First-principles data

| Crystal | Space group | Case | Theory | Remark | Result |
|---|---|---|---|---|---|
| HfNbTaTiC<sub>4</sub> | #2 | under biaxial strain of -2.4% in the (100) plane, other dimensions fixed | DFT (PBEsol) | - | computed band gap E<sub>g</sub> 0.00 eV |
| TaPd<sub>2</sub> | #71 | - | vdW-DF-cx | doubtful: it includes the strain energy of another functional's geometry | formation enthalpy -0.48 eV/atom |